rev-vdW-DF2 gives solid Ti(C18H15As)2Cl4 (C18H15As has SMILES c1ccc([As](c2ccccc2)c2ccccc2)cc1) (molecular crystal, space group P1̄, Z = 1 per primitive cell, ordered model of a disordered crystal) (remark: this method missed its lab check on differences between like compounds; this functional's sublimation energies depend on the pseudopotentials) an energy of sublimation in the static-lattice approximation of 250.3 kJ mol⁻¹, an enthalpy change on sublimation at 298 K of 246.5 kJ mol⁻¹, a cohesive energy of the crystal relative to unrelaxed molecules of 256.3 kJ mol⁻¹ and a ΔE_intra (crystal conformation → relaxed gas-phase conformation) of -6.0 kJ mol⁻¹.
PBE0-D4//rev-vdW-DF2 gives Fe(hfac)2(s) (C2/c molecular crystal, primitive cell of 4 formula units, disorder represented by an ordered model) (remark: the same calculation in rev-vdW-DF2 missed its lab check on differences between like compounds) an energy of sublimation in the static-lattice approximation of 102.4 kJ mol⁻¹, a heat of sublimation at 298 K (approximated as static energy − 2RT) of 97.5 kJ mol⁻¹ and a D4 term of the sublimation energy excluding zero-point and thermal effects of 112.8 kJ mol⁻¹.
PBE0-D4//rev-vdW-DF2 gives solid Cu3(C9H24N3Si2)2(hmds) (C9H24N3Si2 has SMILES CN(C)C(=N[Si](C)(C)C)[N-][Si](C)(C)C) (crystal of discrete molecules packed in C2/c, 2 f.u. in the primitive cell) (remark: the same calculation in rev-vdW-DF2 missed its lab check on differences between like compounds) an energy of sublimation in the static-lattice approximation of 148.5 kJ mol⁻¹, an enthalpy change on sublimation at 298 K of 146.5 kJ mol⁻¹ and a D4 term of the sublimation energy excluding zero-point and thermal effects of 180.8 kJ mol⁻¹.
r2SCAN-D4//rev-vdW-DF2 predicts that the sublimation 1/2 Mn2(C9H20N3)2(hmds)2(s) → MnC15H38N4Si2(g) (C9H20N3 has SMILES CCN(CC)C(=[N-])N(CC)CC) (crystal of discrete molecules packed in P1̄, 2 f.u. in the primitive cell) (remark: the same calculation in rev-vdW-DF2 missed its lab check on differences between like compounds; the crystal's bond lengths may be wrong, to judge by measurements) has an energy of sublimation in the static-lattice approximation of 210.7 kJ mol⁻¹ and a heat of sublimation at 298 K (approximated as static energy − 2RT) of 205.7 kJ mol⁻¹.
rev-vdW-DF2 predicts that solid Fe(C17H23)2 (C17H23 has SMILES CC(C)(C)c1c[c-](C(C)(C)C)c2ccccc12) (crystal of discrete molecules packed in P21/c, 4 f.u. in the primitive cell) (remark: this method missed its lab check on differences between like compounds; this functional's sublimation energies depend on the pseudopotentials) has an energy of sublimation in the static-lattice approximation of 149.7 kJ mol⁻¹, a heat of sublimation at 298 K (approximated as static energy − 2RT) of 144.8 kJ mol⁻¹, a cohesive energy of the crystal relative to unrelaxed molecules of 156.4 kJ mol⁻¹ and a ΔE_intra (crystal conformation → relaxed gas-phase conformation) of -6.6 kJ mol⁻¹.
r2SCAN-D4//rev-vdW-DF2 gives solid Ni(hfac)2(MeCN)2 (molecular crystal, space group Cmce, 2 formula units per primitive cell) (remark: the same calculation in rev-vdW-DF2 missed its lab check on differences between like compounds) an energy of sublimation in the static-lattice approximation of 171.9 kJ mol⁻¹, a heat of sublimation at 298 K (approximated as static energy − 2RT) of 166.9 kJ mol⁻¹ and a D4 term of the sublimation energy excluding zero-point and thermal effects of 72.8 kJ mol⁻¹.
r2SCAN+rVV10//rev-vdW-DF2 gives the sublimation Ir2(cod)2Cl2(s) → Ir2(cod)2Cl2(g) (crystalline molecular solid, Pbca phase, Z = 8 per primitive cell) (remark: the same calculation in rev-vdW-DF2 missed its lab check on differences between like compounds) an energy of sublimation in the static-lattice approximation of 142.1 kJ mol⁻¹ and a heat of sublimation at 298 K (approximated as static energy − 2RT) of 137.1 kJ mol⁻¹.
PBE0-D4//rev-vdW-DF2 predicts that Hf(C₁₄H₁₈)₂ (solid) (crystal type: molecular, space group: C2221, formula units per primitive cell: 8) (remark: the same calculation in rev-vdW-DF2 missed its lab check on differences between like compounds) has an energy of sublimation in the static-lattice approximation of 118.9 kJ mol⁻¹, a heat of sublimation at 298 K (approximated as static energy − 2RT) of 114.0 kJ mol⁻¹ and a D4 term of the sublimation energy excluding zero-point and thermal effects of 143.4 kJ mol⁻¹.